At the DFT (r2SCAN) level, largely disordered CrZr on a-ZrO₂, interfacial oxygen 7 nm⁻² (remark: a learned potential made the glass) shows a work function of the parted electrode of 3.515 eV.

At the DFT (r2SCAN) level, MoSi on amorphous HfO2 (remark: a learned potential made the glass) shows a work function of the parted electrode of 4.418 eV and a unrelaxed work of separation of 1.597 J/m².

At the DFT (r2SCAN) level, Bi₃Fe on a-Al₂O₃ (remark: a learned potential made the glass) shows a work function of the parted electrode of 4.052 eV and a unrelaxed work of separation of 0.161 J/m².

At the DFT (r2SCAN) level, crystalline MoTiC2 on amorphous Al2O3 with 7 O/nm² between them (remark: a learned potential made the glass) shows a work function of the parted electrode of 5.335 eV.

According to DFT (r2SCAN), IrSi₃ on a-Al₂O₃ (remark: a learned potential made the glass) has a work function of the parted electrode of 4.720 eV and a unrelaxed work of separation of 1.569 J/m².

According to DFT (r2SCAN), crystalline IrRe on amorphous Al2O3 (remark: a learned potential made the glass) has a work function of the parted electrode of 5.270 eV and a unrelaxed work of separation of 1.744 J/m².

At the DFT (r2SCAN) level, crystalline Nb₃Ru on a-HfO₂, interfacial oxygen 2 nm⁻² (remark: a learned potential made the glass) shows a work function of the parted electrode of 4.699 eV and a unrelaxed work of separation of 3.198 J/m².

According to DFT (r2SCAN), crystalline Mo₃Os on a-HfO₂, interfacial oxygen 4.5 nm⁻² (remark: a learned potential made the glass) has a work function of the parted electrode of 5.227 eV and a unrelaxed work of separation of 2.607 J/m².

According to DFT (r2SCAN), crystalline HfNb on a-Al₂O₃ (remark: a learned potential made the glass) has a work function of the parted electrode of 3.580 eV and a unrelaxed work of separation of 3.310 J/m².

According to DFT (r2SCAN), W₃Sc on a-HfO₂ (remark: a learned potential made the glass) has a work function of the parted electrode of 3.200 eV and a unrelaxed work of separation of 3.675 J/m².

At the DFT (r2SCAN) level, largely disordered NbTl on a-Al₂O₃ (remark: a learned potential made the glass) shows a work function of the parted electrode of 3.840 eV and a unrelaxed work of separation of 0.949 J/m².

At the DFT (r2SCAN) level, crystalline Hf₃MoN₄ on a-Al₂O₃, interfacial oxygen 4.5 nm⁻² (remark: a learned potential made the glass) shows a work function of the parted electrode of 5.467 eV.

According to DFT (r2SCAN), Au on a-Al₂O₃ (remark: a learned potential made the glass) has a work function of the parted electrode of 5.136 eV and a unrelaxed work of separation of 0.398 J/m².

According to DFT (r2SCAN), crystalline Ti₃ZrC₄ on a-HfO₂, interfacial oxygen 2 nm⁻² (remark: a learned potential made the glass) has a work function of the parted electrode of 4.567 eV and a unrelaxed work of separation of 3.611 J/m².

At the DFT (r2SCAN) level, Bi₃Pd on a-Al₂O₃ (remark: a learned potential made the glass) shows a work function of the parted electrode of 4.030 eV and a unrelaxed work of separation of 0.163 J/m².

According to DFT (r2SCAN), largely disordered Pb3Ir on amorphous Al2O3 with 2 O/nm² between them (remark: a learned potential made the glass) has a work function of the parted electrode of 4.052 eV and a unrelaxed work of separation of 0.980 J/m².

According to DFT (r2SCAN), TaSi on a-Al₂O₃ (remark: a learned potential made the glass) has a work function of the parted electrode of 4.335 eV and a unrelaxed work of separation of 1.455 J/m².

According to DFT (r2SCAN), crystalline Ir₃Ru on a-Al₂O₃ (remark: a learned potential made the glass) has a work function of the parted electrode of 5.356 eV and a unrelaxed work of separation of 1.414 J/m².

At the DFT (r2SCAN) level, crystalline Os3Pd on amorphous ZrO2 (remark: a learned potential made the glass) shows a work function of the parted electrode of 5.291 eV and a unrelaxed work of separation of 1.677 J/m².

At the DFT (r2SCAN) level, Ru₃Zr on a-Al₂O₃ (remark: a learned potential made the glass) shows a work function of the parted electrode of 3.741 eV and a unrelaxed work of separation of 2.499 J/m².

At the DFT (r2SCAN) level, Mo3Ta on amorphous HfSiO4 (remark: a learned potential made the glass) shows a work function of the parted electrode of 3.893 eV and a unrelaxed work of separation of 1.889 J/m².

At the DFT (r2SCAN) level, crystalline Mo₃WN₄ on a-ZrO₂, interfacial oxygen 2 nm⁻² (remark: a learned potential made the glass) shows a work function of the parted electrode of 5.002 eV and a unrelaxed work of separation of 3.509 J/m².

According to DFT (r2SCAN), crystalline V on a-Al₂O₃, interfacial oxygen 7 nm⁻² (remark: a learned potential made the glass) has a work function of the parted electrode of 3.408 eV and a unrelaxed work of separation of 1.369 J/m².

At the DFT (r2SCAN) level, largely disordered CdLa on amorphous ZrO2 (remark: a learned potential made the glass) shows a work function of the parted electrode of 2.685 eV and a unrelaxed work of separation of 3.659 J/m².

According to DFT (r2SCAN), Ir₃Ni on a-ZrO₂ (remark: a learned potential made the glass) has a work function of the parted electrode of 4.955 eV and a unrelaxed work of separation of 1.918 J/m².

According to DFT (r2SCAN), largely disordered AgAl on a-Al₂O₃, interfacial oxygen 7 nm⁻² (remark: a learned potential made the glass) has a work function of the parted electrode of 4.704 eV.

At the DFT (r2SCAN) level, crystalline Ag₃Ti on a-ZrO₂, interfacial oxygen 4.5 nm⁻² (remark: a learned potential made the glass) shows a work function of the parted electrode of 4.704 eV and a unrelaxed work of separation of 3.230 J/m².

According to DFT (r2SCAN), GaTi on a-Al₂O₃ (remark: a learned potential made the glass) has a work function of the parted electrode of 3.866 eV and a unrelaxed work of separation of 1.505 J/m².

According to DFT (r2SCAN), Ni₃Ru on a-HfO₂ (remark: a learned potential made the glass) has a work function of the parted electrode of 4.352 eV and a unrelaxed work of separation of 2.010 J/m².

At the DFT (r2SCAN) level, crystalline W₃NbC₄ on a-ZrO₂ (remark: a learned potential made the glass) shows a work function of the parted electrode of 3.970 eV and a unrelaxed work of separation of 1.744 J/m².

At the DFT (r2SCAN) level, Tl3Cu on amorphous HfO2 (remark: a learned potential made the glass) shows a work function of the parted electrode of 3.447 eV and a unrelaxed work of separation of 0.347 J/m².

At the DFT (r2SCAN) level, crystalline MoTiC2 on amorphous HfSiO4 (remark: a learned potential made the glass) shows a work function of the parted electrode of 3.931 eV and a unrelaxed work of separation of 0.872 J/m².